Computed values

Au2GeSe3 (Cc) was studied in DFT (PBEsol), where its shortest Au nearest-neighbor distance equals 2.477 Å.